When the Hg_Zr defect in m-ZrO₂ (spin magnetic moments of 0 and 1 μB in charge states +2 and +1, respectively) is calculated with HSE06 hybrid DFT (remark: the host also self-traps holes; such energies were too low in their lab check), the vertical photoionization energy (hole release from charge +2) is 1.77 eV.